First-principles data

1. melt-quenched amorphous InGaZnO4 (quench rate 270 K/ps), Zn atom (bonded to 3 O and 1 H; to 4 O without the defect; 1.83 Å from the defect) at an O vacancy holding two H (charge 0; as two H on metals; the missing O was bonded to 1 In, 1 Ga and 2 Zn; nearest metals Ga at 1.9 Å, Zn at 2.1 Å, Zn at 3.1 Å, In at 3.3 Å and In at 3.4 Å): HSE06 on r²SCAN geometries (remark: such values missed their lab check; a learned potential made the glass; includes a lasting rearrangement of the glass) quadrupole coupling C_Q of ⁶⁷Zn -22.9 MHz